Simulation summary

trigonal Ga2AlN3 (P31m), neutral gallium vacancy (V_Ga) (site 2 of 2), 36-atom host supercell, chemical potentials taken from the elemental phases by DFT-PBEsol => formation energy 7.64 eV
monoclinic Nb2Mo2S3Se5 (Cm), ultrathin sheet, N = 2 layers by HISS (remark: doubtful) => ionization energy 6.35 eV